Calculated properties

ωB97M-V//PBE0-D3(BJ) gives the gas-phase reaction ZrCp2(NMe2)2 → ZrCp2H(NMe2) + MeN=CH2 (remark: not checked against measurements) an enthalpy change of the reaction at 298 K of 150.1 kJ mol⁻¹, a Gibbs free energy of reaction at 298 K and 1 bar of 95 kJ mol⁻¹, a Gibbs free energy of reaction at 500 K and 1 bar of 57 kJ mol⁻¹ and a Gibbs free energy of reaction at 700 K and 1 bar of 20 kJ mol⁻¹. r2SCAN+rVV10 on rescaled PBEsol geometries predicts that the (6 -1 1) face of cubic AlRu (space group Pm-3m, No. 221) (unreconstructed, vicinal to Al-ended (100), second lowest-energy edge termination in PBEsol at midway chemical potentials, whose least coordinated atom is Al with 4 neighbours, with 1 more Al atom per period than the crystal and its terraces would have) (remark: not checked against measurements) has an E_vac − EF of 3.68 eV. r2SCAN gives Zn diffusion by exchange with a vacancy in tetragonal Al2Cu (space group I4/mcm, No. 140) (replacing aluminum, with an aluminum-site vacancy as its partner) (remark: not checked against measurements; activation energies built on it missed their lab check) a migration energy in the (110) plane of 0.70 eV, an upper bound on the migration barrier for three-dimensional diffusion of 0.92 eV and an E_saddle,max (solute hops) − E_min (solute–vacancy pair) of 0.44 eV. vdW-DF2 gives ZrCl4 adsorbed on bare cubic TaN(100), distorted (coverage 0.65 per nm², intact) (remark: the same calculation in r2SCAN+rVV10 missed its lab check; the clean slab has a lower form in this method; the thin slab distorts; the surface is metastable, as it has a lower form) an adsorption energy E_ads (negative = exothermic) of -3.02 eV.